Y$_6$PdTe$_5$ in C2/m was studied in r²SCAN+rVV10, where its avg. Im ε$_{inter}$ for λ from 800 to 2500 nm equals 21.
CaCu$_4$Au$_8$ in I4/mmm was studied in DFT (r2SCAN), where its avg. Im ε$_{inter}$ for λ from 800 to 2500 nm equals 56.
Within DFT (r2SCAN), La$_2$RhIn in Cmcm is found to have an avg. Im ε$_{inter}$ for λ from 800 to 2500 nm of 32.
Au6Zn2Ga in C2/m was studied in DFT (r2SCAN), where its avg. Im ε$_{inter}$ for λ from 800 to 2500 nm equals 47.
NbVCP in P63mc was studied in DFT (r2SCAN), where its avg. Im ε$_{inter}$ for λ from 800 to 2500 nm equals 40.
EuSnP in P4/nmm was studied in r²SCAN+rVV10, where its avg. Im ε$_{inter}$ for λ from 800 to 2500 nm equals 20.
Within DFT (r2SCAN), MgTiCuIn in P4mm is found to have an avg. Im ε$_{inter}$ for λ from 800 to 2500 nm of 31.
Hf$_2$NiP$_2$ in P6$_3$/mmc was studied in DFT (r2SCAN), where its avg. Im ε$_{inter}$ for λ from 800 to 2500 nm equals 36.
AcAl$_2$ in P6/mmm was studied in DFT (r2SCAN), where its avg. Im ε$_{inter}$ for λ from 800 to 2500 nm equals 16.
Within DFT (r2SCAN), ScRhGa5 in P4/mmm is found to have an avg. Im ε$_{inter}$ for λ from 800 to 2500 nm of 28.
Mg$_4$TaPd$_5$ in P4/mmm was studied in DFT (r2SCAN), where its avg. Im ε$_{inter}$ for λ from 800 to 2500 nm equals 39.
Within DFT (r2SCAN), LaRhGa$_2$Si in Imm2 is found to have an avg. Im ε$_{inter}$ for λ from 800 to 2500 nm of 31.
ScNiRuP$_2$ in I$\bar{4}$m2 was studied in DFT (r2SCAN), where its avg. Im ε$_{inter}$ for λ from 800 to 2500 nm equals 35.
Ca$_3$Cu$_7$Ga$_2$ in R$\bar{3}$m was studied in DFT (r2SCAN), where its avg. Im ε$_{inter}$ for λ from 800 to 2500 nm equals 55.
Within DFT (r2SCAN), ordered Ba$_{0.5}$Ca$_{0.5}$Au in P4/mmm is found to have an avg. Im ε$_{inter}$ for λ from 800 to 2500 nm of 19.
Ti4Al2CN in P-3m1 was studied in DFT (r2SCAN), where its avg. Im ε$_{inter}$ for λ from 800 to 2500 nm equals 27.
Within r²SCAN+rVV10, AuTa2Se6 in C2/m is found to have an avg. Im ε$_{inter}$ for λ from 800 to 2500 nm of 10.
SrMgCuGe$_2$ in I$\bar{4}$m2 was studied in DFT (r2SCAN), where its avg. Im ε$_{inter}$ for λ from 800 to 2500 nm equals 10.
Within DFT (r2SCAN), Zr$_3$Pt$_4$Si$_4$ in Immm is found to have an avg. Im ε$_{inter}$ for λ from 800 to 2500 nm of 29.
Within DFT (r2SCAN), Ag2Au5Ga in Pbam is found to have an avg. Im ε$_{inter}$ for λ from 800 to 2500 nm of 45.
BaCu$_2$Sb$_2$ in P4/nmm was studied in DFT (r2SCAN), where its avg. Im ε$_{inter}$ for λ from 800 to 2500 nm equals 14.
ZrPd$_6$Zn in P4/mmm was studied in DFT (r2SCAN), where its avg. Im ε$_{inter}$ for λ from 800 to 2500 nm equals 24.
Within DFT (r2SCAN), Sc$_6$N$_5$ in C2/m is found to have an avg. Im ε$_{inter}$ for λ from 800 to 2500 nm of 8.7.
TaNi$_2$Pt in Cmcm was studied in DFT (r2SCAN), where its avg. Im ε$_{inter}$ for λ from 800 to 2500 nm equals 31.
Within DFT (r2SCAN), Pd$_4$CuSb in Cmmm is found to have an avg. Im ε$_{inter}$ for λ from 800 to 2500 nm of 26.
Zr$_2$Pt$_2$In in P4$_2$/mnm was studied in DFT (r2SCAN), where its avg. Im ε$_{inter}$ for λ from 800 to 2500 nm equals 38.
ScNi$_2$Sn in P6$_3$/mmc was studied in DFT (r2SCAN), where its avg. Im ε$_{inter}$ for λ from 800 to 2500 nm equals 18.
Ti2NbAl in Cmcm was studied in DFT (r2SCAN), where its avg. Im ε$_{inter}$ for λ from 800 to 2500 nm equals 47.
ZrPoS in P3m1 was studied in r²SCAN+rVV10, where its avg. Im ε$_{inter}$ for λ from 800 to 2500 nm equals 18.
RuGa$_6$ in Cmcm was studied in DFT (r2SCAN), where its avg. Im ε$_{inter}$ for λ from 800 to 2500 nm equals 45.
Within r²SCAN+rVV10, Ac$_2$Ga$_2$S in R$\bar{3}$m is found to have an avg. Im ε$_{inter}$ for λ from 800 to 2500 nm of 14.
Within DFT (r2SCAN), TiMoAs in P$\bar{6}$2m is found to have an avg. Im ε$_{inter}$ for λ from 800 to 2500 nm of 27.